Q: What does optB88-vdW give for TiAl3-type Pd3In [I4/mmm]?
A: The lowest optical phonon at the zone centre (negative if imaginary) is 125.4 cm⁻¹.

Task: estimate the AM05 result for CaRu2Zn2B [P4/mmm].
Answer: density of states within about 0.2 eV of the Fermi level 0.663 states/eV per atom

Task: estimate the HSE result for CuGePS [R3m] (on the lattice of CuGePSe) (remark: doubtful).
Answer: calculated band gap 0.27 eV

Task: estimate the HSE result for ordered PtS0.5Se0.5 [P-4m2] (-2% uniaxial strain along [110]).
Answer: lowest optical phonon at the zone centre (negative if imaginary) 102.9 cm⁻¹